ωB97M-V//ωB97X-D3(BJ) gives gaseous CClBr3 (name: tribromochloromethane) (remark: not checked against measurements; the ion is at best metastable) an adiabatic ionization energy (rearranged cation) of 10.12 eV.

ωB97M-V//ωB97X-D3(BJ) gives gaseous Ge(OtBu) (name: (tert-butoxo)germanium) (remark: not checked against measurements) an adiabatic IE of 6.11 eV.

PBE0-D3(BJ)//ωB97X-D3(BJ) gives gaseous GaMe2Et (name: ethyldimethylgallium) (remark: not checked against measurements) an adiabatic IE of 7.94 eV.

PBE0-D3(BJ)//ωB97X-D3(BJ) predicts that gaseous AlMe2(NSi2H6) (name: (disilylamido)dimethylaluminium) (remark: not checked against measurements) has an adiabatic IE of 8.61 eV, an adiabatic electron affinity of 0.33 eV and an anion vertical detachment energy of 1.26 eV.